First-principles data

r2SCAN gives Na3VO2S2 in Pbca an electron density-of-states effective mass of 14 m_e, a 300 K effective density of conduction-band states N$_C$ of 1.3e+21 per cm³, an energy difference between the first and second conduction bands of 0.00 eV, a m$_h$ of 14 m_e, a density of states effective mass of holes of 13 m_e and a VB effective density of states at room temperature of 1.2e+21 per cm³.

r2SCAN predicts that NpLa$_3$O$_7$ in P$\bar{1}$ has an electron density-of-states effective mass of 8.4 m_e, a 300 K effective density of conduction-band states N$_C$ of 6.1e+20 per cm³, an energy separation to the next conduction band of the same spin of 0.10 eV, an energy of the opposite-spin conduction band minimum above the CBM of 0.48 eV, a m$_h$ of 13 m_e and a density of states effective mass of holes of 4.9 m_e.

r2SCAN+U predicts that MoCrO$_3$ in R$\bar{3}$ has an electron density-of-states effective mass of 6.2 m_e, a 300 K effective density of conduction-band states N$_C$ of 3.9e+20 per cm³, an energy separation to the next conduction band of the same spin of 0.00 eV, a m$_h$ of 5.3 m_e, a density of states effective mass of holes of 14 m_e and a VB effective density of states at room temperature of 1.3e+21 per cm³.

r2SCAN+U gives VMnCa$_2$O$_6$ in P2$_1$/m an electron density-of-states effective mass of 3.7 m_e, a 300 K effective density of conduction-band states N$_C$ of 1.8e+20 per cm³, an energy separation to the next conduction band of the same spin of 0.04 eV, a m$_h$ of 4.4 m_e, a density of states effective mass of holes of 9.5 m_e and a VB effective density of states at room temperature of 7.4e+20 per cm³.

r2SCAN+rVV10 predicts that TlHgI in P4/nmm has an electron density-of-states effective mass of 0.40 m_e, a 300 K effective density of conduction-band states N$_C$ of 6.3e+18 per cm³, an energy difference between the first and second conduction bands of 0.00 eV, a m$_h$ of 0.33 m_e, a density of states effective mass of holes of 0.96 m_e and a VB effective density of states at room temperature of 2.4e+19 per cm³.

r2SCAN predicts that ordered Rb$_{0.25}$Li$_{0.75}$NO$_3$ in R32 has an electron density-of-states effective mass of 3.4 m_e, a 300 K effective density of conduction-band states N$_C$ of 1.6e+20 per cm³, an energy difference between the first and second conduction bands of 0.39 eV, a m$_h$ of 28 m_e, a density of states effective mass of holes of 14 m_e and a VB effective density of states at room temperature of 1.3e+21 per cm³.

r2SCAN+rVV10 gives C$_{16}$H$_{24}$B$_2$P$_2$ in P$\bar{1}$ an electron density-of-states effective mass of 2.8 m_e, a 300 K effective density of conduction-band states N$_C$ of 1.1e+20 per cm³, an energy difference between the first and second conduction bands of 0.34 eV, a m$_h$ of 2.7 m_e, a density of states effective mass of holes of 3.4 m_e and a VB effective density of states at room temperature of 1.5e+20 per cm³.

r2SCAN+rVV10 predicts that NpPuBr5 in P21/m has an electron density-of-states effective mass of 6.0 m_e, a 300 K effective density of conduction-band states N$_C$ of 3.7e+20 per cm³, an energy separation to the next conduction band of the same spin of 0.00 eV, an energy of the opposite-spin conduction band minimum above the CBM of 0.77 eV, a m$_h$ of 7.1 m_e and a density of states effective mass of holes of 4.0 m_e.